Computed values

According to N12, ordered Ta0.5Nb0.5B2 (space group Cmmm, #65) has a density of states within about 0.4 eV of the Fermi level of 0.327 states/eV per atom.
According to DFT (PBEsol), Sc5HfN6 (space group C2/m) (-0.5% uniaxial strain along [100]) has a density of states within about 0.4 eV of the Fermi level of 0.121 states/eV per atom, an energy relative to the unstrained cell of 0.397 meV/atom and a uniaxial stress, positive in tension of -2.092 GPa.
According to r2SCAN meta-GGA, Hf2NiSi3 (space group Fmmm) has a density of states within about 0.4 eV of the Fermi level of 0.238 states/eV per atom.
According to WC, As2HgP2Zn (space group C2, #5) (C2 ordering, 83% unlike pairs) has a density of states within about 0.4 eV of the Fermi level of 0.056 states/eV per atom.
At the DFT (PBEsol) level, Ir2RhS8 (space group P-1, #2) shows a density of states within about 0.4 eV of the Fermi level of 0.353 states/eV per atom.
According to rVV10, BrCa2NiO3 (space group P4/nmm, #129) has a density of states within about 0.4 eV of the Fermi level of 0.280 states/eV per atom, a spin polarisation near the Fermi level of 37.94 %, a shear modulus (Hill average) of 33.02 GPa, a Young's modulus (Hill average) of 83.07 GPa, an elastic constant C11 of 146.6 GPa and an elastic constant C12 of 65.23 GPa.
According to HISS, Fe7Pd9 (space group I4/mmm, #139) (remark: not the ground state) has a density of states within about 0.4 eV of the Fermi level of 0.180 states/eV per atom, a spin polarisation near the Fermi level of 7.67 % and a largest spin moment on one atom of 3.717 μB.
At the rVV10 level, C4N5S3 (space group P-1) (at 6 GPa) shows a density of states within about 0.4 eV of the Fermi level of 0.142 states/eV per atom.
According to r2SCAN meta-GGA, Al2As3In4N3 (space group P3m1, #156) (at 6 GPa) has a density of states within about 0.4 eV of the Fermi level of 0.100 states/eV per atom.
According to r2SCAN meta-GGA, Ba4O12Ru2TaZr (space group R-3m, #166) ((0001) plane strained biaxially by -0.5%) has a density of states within about 0.4 eV of the Fermi level of 0.226 states/eV per atom, a spin polarisation near the Fermi level of -99.00 %, a largest spin moment on one atom of 0.948 μB, an energy relative to the unstrained cell of 0.512 meV/atom and a mean in-plane stress, positive in tension of -1.169 GPa.
At the r2SCAN meta-GGA level, Cu4MgMnZn2 (space group P4/mmm, #123) shows a density of states within about 0.4 eV of the Fermi level of 0.302 states/eV per atom and a largest spin moment on one atom of 3.937 μB.
At the N12 level, MoNbS8W2 (space group P3m1, #156) (uniaxially strained by -1.2% along [1-100]) shows a density of states within about 0.4 eV of the Fermi level of 0.202 states/eV per atom.
According to BLYP+SOC, CdCoF5 (space group Immm, #71) (magnetic ordering: ferromagnetic) has a density of states within about 0.4 eV of the Fermi level of 0.492 states/eV per atom, a largest spin moment on one atom of 2.727 μB and a largest orbital moment on one atom, in size of 0.121 μB.
At the DFT-LDA level, titanium ditelluride (space group Pa-3, #205) shows a density of states within about 0.4 eV of the Fermi level of 1.321 states/eV per atom, a largest spin moment on one atom of 0.000 μB and a spin polarisation near the Fermi level of 32.84 %.
At the DFT (PBEsol) level, IrMo3PtRu (space group Amm2, #38) (at 8 GPa) shows a density of states within about 0.4 eV of the Fermi level of 0.754 states/eV per atom.
At the r2SCAN meta-GGA level, CaSi4U (space group I-4m2, #119) shows a density of states within about 0.4 eV of the Fermi level of 0.698 states/eV per atom, a spin polarisation near the Fermi level of 26.48 % and a largest spin moment on one atom of 2.106 μB.